## Hg1 Mg2 O4 Zn1 in P4mm, #99
r2SCAN results
lowest optical phonon at the zone centre (negative if imaginary): 47.74 cm⁻¹

## Al1 Nb1 Ru2 in P4/mmm, #123
PBE results
lowest optical phonon at the zone centre (negative if imaginary): 151.9 cm⁻¹

## C1 O2 Sn2, isolated sheet, +3% equibiaxial in-plane strain
PBEsol results
lowest optical phonon at the zone centre (negative if imaginary): 115.3 cm⁻¹

## Ge1 Te1 Th1 in I4/mmm, #139
PET-MAD-S 1.6 (machine-learned potential) results
lowest optical phonon at the zone centre (negative if imaginary): 27.70 cm⁻¹

## AsGa2AlN4 in P-4m2
PBEsol results
lowest optical phonon at the zone centre (negative if imaginary): -187.8 cm⁻¹

## Bi1 Cs2 F6 In1 in Fm-3m, #225
PBEsol results
lowest optical phonon at the zone centre (negative if imaginary): -64.57 cm⁻¹

## rock-salt titanium(III) nitride in Fm-3m, #225, strained +3.6% in shear between [110] and [001]
MEAM (force field) results
lowest optical phonon at the zone centre (negative if imaginary): 461.5 cm⁻¹

## Ti4MoAl3 in Cm
PET-OMAD-S (machine-learned potential) results
lowest optical phonon at the zone centre (negative if imaginary): 96.75 cm⁻¹

## CuPt-ordered InGaSb2 in R3m, #160, P = 8 GPa
MACE-MPA-0 (machine-learned potential) results
lowest optical phonon at the zone centre (negative if imaginary): 23.32 cm⁻¹

## t-tellurium
PBE+D3 results
lowest optical phonon at the zone centre (negative if imaginary): 82.30 cm⁻¹

## cadmium monoxide (CdO) in P42/mnm, #136
PET-OMat-S (machine-learned potential) results
lowest optical phonon at the zone centre (negative if imaginary): 28.77 cm⁻¹

## SnSiO4 in P2
MACE-MPA-0 (machine-learned potential) results
lowest optical phonon at the zone centre (negative if imaginary): 59.04 cm⁻¹